Calculated properties

| compound | space group | case | functional | remark | result |
|---|---|---|---|---|---|
| cesium osmium fluoride (CsOsF₆) | R-3, rhombohedral | -1.5% uniaxial strain along [1-100] | vdW-DF-cx | - | calculated band gap 1.22 eV |
| HfAu2 | P6/mmm | on the lattice of HfCu2 | HSE06 | - | minimum optical phonon frequency ω_min at the Γ point (imaginary modes negative) 22.56 cm-1 |
| intermetallic La₃FeNiAu₂ | Cm, monoclinic | - | r²SCAN | not the ground state | magnetic moment 0.30 μB per atom |
| BaZnH₂O₂At₂ | Cm, monoclinic | - | rMGGAC | doubtful | hole effective mass (harmonic mean over directions) 1.180 m_0 |
| tantalum gallium phosphide (TaGaP) | P4/nmm, tetragonal | - | HSE03 | - | electronic density of states near the Fermi level (within about 0.2 eV) 0.321 states/eV per atom |
| MnCo2Ge | Fm-3m | -3% biaxial strain in the (001) plane | HSE06 | - | minimum optical phonon frequency ω_min at the Γ point (imaginary modes negative) 213.3 cm-1 |
| In₄AlGaP₂As₄ | Cm, monoclinic | - | PBE0 | doubtful: the k-mesh, or the interpolation on it, may be too coarse | calculated lowest direct bandgap 1.544 eV |
| NiCuTe | F-43m | - | HSE06 | - | electronic density of states near the Fermi level (within about 0.2 eV) 0.391 states/eV per atom; Fermi velocity averaged over the Fermi surface 7.985 10⁵ m/s |
| calcium zinc oxide (Ca₃ZnO₄) | Cmmm, orthorhombic | -0.8% uniaxial strain along [001] | DD-RSH-CAM | - | calculated lowest direct bandgap 6.149 eV |
| yttrium lutetium oxide (YLu₃O₈) | Cm, monoclinic | - | HSE06 | - | calculated lowest direct bandgap 5.938 eV |
| MgGa₂Se₂Te₂ | C2, monoclinic | +2% biaxial strain in the (100) plane | r2SCAN+D3(BJ) | - | minimum optical phonon frequency ω_min at the Γ point (imaginary modes negative) 63.27 cm-1; mean electronic dielectric constant ε_∞ 6.797; n_avg (long-wavelength limit, mean over directions) 2.607 |
| AuMg4 | I4/mmm | - | HSE06 | - | volume per atom 20.5 Å³/atom |
| MgCd3S4 | C2/m | - | r²SCAN | - | density ρ 5.168 g cm⁻³; avg. NN distance r_NN 2.671 Å; unit-cell parameter a 12.66 Å; cell length b 3.815 Å; unit-cell parameter c 6.616 Å; cell angle beta (conventional cell) 100.0 deg |
| In₅N₃As₂ | C2, monoclinic | - | r²SCAN | - | mean N-site bond distance (CN = 4) 2.204 Å |
| Cd3ZnHgSe3Te2 | Cm | - | PBEsol | - | calculated band gap 0.00 eV |
| Co2Fe3 | C2/m | - | r²SCAN | - | electronic density of states near the Fermi level (within about 0.2 eV) 0.440 states/eV per atom; spin polarization near the Fermi level -38.22 %; Voigt–Reuss–Hill shear modulus 108.4 GPa; modulus of elasticity (Hill average) 274.6 GPa; largest single-site spin moment (m_max) 2.854 μ_B; ν_VRH 0.266 |